Calculated properties

crystal  case  theory  remark  result
oxygen-vacancy–nitrogen complex near the interface of an amorphous Al2O3 film on amorphous InGa3Zn2O8  z = 0.4 Å into amorphous Al2O3, with z = 0 at interface 2  r2SCAN meta-GGA  one site in one model; includes a wider rearrangement of the stack; not checked against measurements  binding energy Eb referenced to an isolated N atom, positive for a bound state, with the defect charge unchanged at +1 5.64 eV
an O vacancy with added N near the interface of amorphous Al2O3 on amorphous InGaZnO4  0.7 Å into the amorphous InGaZnO4 from interface 2  r2SCAN meta-GGA  one site in one model; not checked against measurements  binding energy Eb referenced to an isolated N atom, positive for a bound state, with the defect charge unchanged at +1 5.15 eV; binding energy Eb referenced to an isolated N atom, positive for a bound state, with the defect charge unchanged at 0 5.12 eV
an O vacancy with added N near the interface of amorphous SiO2 on amorphous InGaZnO4 (model 2)  5.7 Å into the amorphous SiO2 from interface 1  HISS  one site in one model; not checked against measurements  binding energy Eb referenced to an isolated N atom, positive for a bound state, with the defect charge unchanged at +1 4.45 eV; binding energy Eb referenced to an isolated N atom, positive for a bound state, with the defect charge unchanged at 0 4.57 eV; Eb(N) at EF = EV of a-InGaZnO4 (vs. free N atom, Eb > 0 means bound) 1.09 eV; binding energy Eb referenced to an isolated N atom, positive for a bound state, for the Fermi level at the middle of the amorphous InGaZnO4 band gap 3.92 eV; energy gain on capture of a free N atom (positive if bound), Fermi level at the a-InGaZnO4 conduction band minimum 5.01 eV
oxygen-vacancy–nitrogen complex near the interface of an amorphous Al2O3 film on amorphous In3GaZn2O8  z = 5.2 Å into amorphous Al2O3, with z = 0 at interface 1  r2SCAN meta-GGA  one site in one model; not checked against measurements  binding energy Eb referenced to an isolated N atom, positive for a bound state, with the defect charge unchanged at +1 4.65 eV; binding energy Eb referenced to an isolated N atom, positive for a bound state, with the defect charge unchanged at 0 6.57 eV
an O vacancy with added N near the interface of amorphous HfO2 on monolayer WSe2  2.0 Å into the amorphous HfO2 from interface 1  HSE06+D3(BJ)  one site in one model; the defect moves or rebonds away from this site; includes a wider rearrangement of the stack; a lower structure may be missing; not checked against measurements  binding energy (positive if bound) relative to a free N atom (Fermi level at the VBM of monolayer WSe2) 3.36 eV; binding energy (positive if bound) relative to a free N atom (Fermi level at mid-gap of monolayer WSe2) 5.55 eV; binding energy (positive if bound) relative to a free N atom (Fermi level at the CBM of monolayer WSe2) 8.18 eV
O vacancy–N complex near the amorphous Al2O3/bixbyite In2O3(001) interface  at a depth of 0.0 Å from interface 1 in bixbyite In2O3  HSE06 hybrid DFT  one site in one model; not checked against measurements  binding energy Eb referenced to an isolated N atom, positive for a bound state, with the defect charge unchanged at 0 4.24 eV; energy released on binding a free N atom with the Fermi level at the bottom of the conduction band of bixbyite In2O3 4.77 eV
oxygen-vacancy–nitrogen complex near the interface of an amorphous HfO2 film on amorphous InGaZn4O7  z = 2.7 Å into amorphous InGaZn4O7, with z = 0 at interface 1  HISS  one site in one model; not checked against measurements  binding energy Eb referenced to an isolated N atom, positive for a bound state, with the defect charge unchanged at +1 3.40 eV; binding energy Eb referenced to an isolated N atom, positive for a bound state, with the defect charge unchanged at 0 4.35 eV
an O vacancy with added N near the interface of amorphous HfO2 on amorphous InGa3Zn2O8  0.1 Å into the amorphous HfO2 from interface 2  HISS  one site in one model; the defect moves or rebonds away from this site; a lower structure may be missing; includes a wider rearrangement of the stack; its depth differs with its charge; not checked against measurements  Eb(N) at EF = EV of a-InGa3Zn2O8 (vs. free N atom, Eb > 0 means bound) 6.81 eV; binding energy Eb referenced to an isolated N atom, positive for a bound state, for the Fermi level at the middle of the amorphous InGa3Zn2O8 band gap 3.00 eV